Calculations on monoclinic LiPSe2 [#9] with DFT (r2SCAN) yield an energy above the hull (EAH) of 71 meV/atom, a cohesive energy per atom of 3.10 eV per atom and a density of 3.71 g/cm3.

With DFT (r2SCAN), we obtain for tetragonal Ba4PtAs [#140] a μ_0M_s of 0.022 T and a spin polarization at E_F of 32 %.

Calculations on monoclinic BiIn2SbTe4 [#10] with r2SCAN+rVV10 yield an interband ε_2 at 3 eV of 12 and an interband ε_2 at 5 eV of 2.2.

With r2SCAN+rVV10, we obtain for monoclinic Tl2CeAcS4 [#10] a magnetic moment at the Ce site of 1.00 μB.

With DFT (r2SCAN), we obtain for monoclinic Zr2TiPd4As4 [#6] an As 4s orbital occupancy per atom of 1.6, a centroid of the occupied As 4s PDOS (E_F = 0) of -12.03 eV, an As 4p orbital occupancy per atom of 3.7 and a centroid of the occupied As 4p PDOS (E_F = 0) of -4.08 eV.

With DFT (r2SCAN), we obtain for monoclinic Y3Ga4Al2 [#12] an elastic constant C44 of 63.1 GPa, an elastic constant C55 of 54.2 GPa, an elastic constant C66 of 62.2 GPa, an elastic constant C15 of -19.8 GPa, an elastic constant C25 of -9.0 GPa and an elastic constant C35 of -20.7 GPa.

With DFT (r2SCAN), we obtain for cubic LiScNiPb [#216] a volume of 16.2 Å^3/atom.

With DFT (r2SCAN), we obtain for BaCa2V2O8 [R-3] an ab-plane effective electron mass of 7.9 m_e and an effective electron mass in the c direction of 7.8 m_e.

With DFT (r2SCAN), we obtain for cubic HfOsBe4 [#216] an E_f of -0.52 eV per atom.

Calculations on monoclinic La2CeN3 [#15] with DFT (r2SCAN) yield a ρλ product along the least favorable axis of 65.6 ×10⁻¹⁶ Ω m².

Calculations on triclinic CdC2O2N2H6I2 [#2] with r2SCAN+rVV10 yield an E_f of -0.60 eV per atom.

Calculations on monoclinic Tl3CaCu2F9 [#5] with r2SCAN+U yield a volume of 15.2 Å^3/atom.